Simulation summary

α-quartz SiO2(0001) with 9.7 geminal silanols per nm², etch step (*O)2SiF2 + HCl(g) + H2O(g) → (*O)SiClF2 + *OH + H2O(g) (HCl breaking the Si-O back bond, with H2O as the proton's relay), 1.44 nm² cell | HSE06-D3(BJ)//r2SCAN+rVV10 (remark: r2SCAN+rVV10 missed its lab check on barriers; a better way to the gas may need less; a higher saddle may lie on the way; a lower adsorbed state, with the proton already passed, may exist; the saddle covers only a later part of the step) | overall energy barrier (largest increase from any state to a subsequent one, including desorption): 1.72 eV
interstitial O₂ in low-density a-InGaZnO₄ (5.24 g/cm³), next to a void, where at charge 0 it settles as triplet-state O₂, both O atoms lacking metal bonds, Fermi level at the bottom of the conduction band, O₂ gas as the reference state | HSE06 (remark: a learned potential made the glass; not checked against measurements, and a related check on crystals missed; without dispersion; one site in one model) | E^f (q = 0): 0.31 eV | E^f (q = -1): 0.30 eV | E^f (q = -2): 0.11 eV